Simulation summary

## La2Rh5Zn12 (R-3m)
DFT (r2SCAN) results
real part of the dielectric function at 633 nm: -6.2
imaginary part of the dielectric constant at a wavelength of 633 nm: 18

## FrTiCl3 (C2/m)
r2SCAN+U+rVV10 results
conduction-band density-of-states effective mass: 13 m_e
effective DOS N_c (T = 300 K): 1.2e+21 cm^-3
energy difference from the first conduction band to the next with the same spin: 0.03 eV
effective hole mass: 41 m_e
hole DOS effective mass: 20 m_e
effective valence band density of states (300 K): 2.3e+21 cm^-3

## Sc6AlP2Se3 (C2/m)
DFT (r2SCAN) results
mean ε2 over 800–2500 nm (interband only, no Drude term): 18

## Hf3Rh2Zn3 (P-62m)
DFT (r2SCAN) results
reflection dip wavelength λ_dip: 490 nm
minimum reflectance of the dip: 48 %

## MoPd5Cu4 (P4/mmm)
DFT (r2SCAN) results
enthalpy of formation: -0.1 eV per atom

## ScHf3Pt12 (P4/mmm)
DFT (r2SCAN) results
real part of the dielectric function at 633 nm: 17
imaginary part of the dielectric constant at a wavelength of 633 nm: 40

## Ti5Rh4Cu (P4/mmm)
DFT (r2SCAN) results
volume-specific absorption cross-section σ_abs/V of a small sphere in H₂O (400–700 nm): 12 μm²/μm³
volume-specific absorption cross-section σ_abs/V of a small sphere in H₂O (700–1350 nm): 7.0 μm²/μm³

## LiMgInMo3O12 (P-1)
DFT (r2SCAN) results
m_e*: 5.10 m_e

## Y5Pd6 (Cmmm)
DFT (r2SCAN) results
worst-axis ρ_0λ: 23.9 ×10⁻¹⁶ Ω m²

## MgHfFe4 (F-43m)
r2SCAN + SOC results
spin contribution to the magnetization: 1.11 T

## MgAl2 (P63/mmc)
DFT (r2SCAN) results
imaginary part of the interband dielectric function at 0.5 eV: 240
imaginary part of the interband dielectric function at 0.75 eV: 140
imaginary part of the interband dielectric function at 1 eV: 82
imaginary part of the interband dielectric function at 1.25 eV: 55
imaginary part of the interband dielectric function at 1.5 eV: 41
imaginary part of the interband dielectric function at 2 eV: 23

## ScZrCS (P63mc)
DFT (r2SCAN) results
mean energy of the filled sulfur 3p states measured from the Fermi level: -4.74 eV

## HfTiCN (R3m)
DFT (r2SCAN) results
imaginary part of the interband dielectric function at 3 eV: 8.8
imaginary part of the interband dielectric function at 5 eV: 10

## Y5AlSe4 (I4/m)
DFT (r2SCAN) results
incompressibility: 72 GPa

## Ag8Al2Sn (C2/m)
DFT (r2SCAN) results
Sn 5p orbital occupancy per atom: 3.2
mean energy of the filled tin 5p states measured from the Fermi level: -3.41 eV

## C14H16O4S (P-1)
r2SCAN + SOC results
magnitude of the valence-band spin splitting: 0.00 meV
spin-splitting parameter α of the valence band: 0.00 eV Å
spin-orbit-induced spin splitting in the conduction band: 0.00 meV
k-linear conduction-band spin-splitting coefficient: 0.00 eV Å

## Tl4CePu3Se8 (R-3m)
hybrid DFT (HSE06) results
calculated electronic band gap: 2.0 eV

## CdIn2Se2S2 (C2)
r2SCAN+rVV10 results
m_e*: 0.19 m_e

## Hf2ON2 (P1)
hybrid DFT (HSE06) results
calculated direct gap E_g^dir: 3.22 eV
calculated band gap with SOC: 3.11 eV
calculated E_g^dir (with SOC): 3.22 eV

## Cs2PaOI5 (I4mm)
r2SCAN+rVV10 results
mean Cs Bader volume: 42.1 Å^3
mean Pa Bader volume: 20.2 Å^3
mean O Bader volume: 23.3 Å^3
mean I Bader volume: 51.8 Å^3

## ScHf4N4 (I4/m)
DFT (r2SCAN) results
Hf NQCC (absolute value): 361 MHz
highest NQR transition frequency for Hf: 76.7 MHz
V_zz at the N nucleus: 0.41 ×10²¹ V/m²
η_Q(N): 0.85
N NQCC (absolute value): 0.204 MHz
highest NQR transition frequency for N: 0.196 MHz

## RbInSiTe4 (P21/m)
r2SCAN+rVV10 results
V_zz at the Rb nucleus: 1.57 ×10²¹ V/m²
η_Q(Rb): 0.21
Rb NQCC (absolute value): 5.06 MHz
highest NQR transition frequency for Rb: 2.55 MHz
V_zz at the In nucleus: -8.06 ×10²¹ V/m²
η_Q(In): 0.33

## LaAuAl5 (P4/mmm)
DFT (r2SCAN) results
volume-specific absorption cross-section σ_abs/V of a small sphere in H₂O (400–700 nm): 12 μm²/μm³
volume-specific absorption cross-section σ_abs/V of a small sphere in H₂O (700–1350 nm): 4.9 μm²/μm³

## Ni3Ir (Pm-3m), 193Ir nuclear gamma resonance (NGR) spectrum
DFT (r2SCAN) results
iridium isomer shift referenced to metallic iridium: 0.65 mm/s
Ir quadrupole splitting: 0.00 mm/s

## Ag2Zn2Ga (P4/mbm)
DFT (r2SCAN) results
average net Bader charge per Ag atom: -0.30 e
average net Bader charge per Zn atom: 0.26 e
average net Bader charge per Ga atom: 0.08 e

## C16H32N2O9 (C2)
r2SCAN+rVV10 results
hydrostatic pressure coefficient of the energy gap: 121 meV/GPa
calculated ∂E_g/∂(ln V): -2.77 eV
calculated derivative of the smallest direct gap with respect to ln V: -2.96 eV
hydrostatic bulk modulus: 22.9 GPa

## C10H9BrO2 (P-1)
r2SCAN+rVV10 shifted to the HSE06 gap results
principal refractive index at 589 nm (27° from b): 1.57
refractive index at 589 nm in a direction 28° from the a axis: 1.98
index of refraction at 589 nm for light polarized 41° from the c-axis: 2.55

## Sr2Zn4AlSn3 (P-4m2)
DFT (r2SCAN) results
real part of the dielectric function at 633 nm: 11
imaginary part of the dielectric constant at a wavelength of 633 nm: 25

## YZrMo4 (F-43m)
DFT (r2SCAN) results
elastic constant C11: 228 GPa
elastic constant C12: 142 GPa
elastic constant C44: 54.3 GPa

## Nb2V3Ga (R-3m)
DFT (r2SCAN) results
elastic constant C11: 261 GPa
elastic constant C12: 164 GPa
elastic constant C13: 121 GPa
elastic constant C33: 338 GPa
elastic constant C44: 82.0 GPa
elastic constant C14: 6.0 GPa

## CaY2Pt (Cmcm)
DFT (r2SCAN) results
Ca 3d partial density of states at the Fermi level per eV per Ca atom: 0.47
Y 4d partial density of states at the Fermi level per eV per Y atom: 1.19
Pt 5d partial density of states at the Fermi level per eV per Pt atom: 0.11

## LiSrInF6 (P312)
DFT (r2SCAN) results
energy offset between the first and second valence bands: 0.00 eV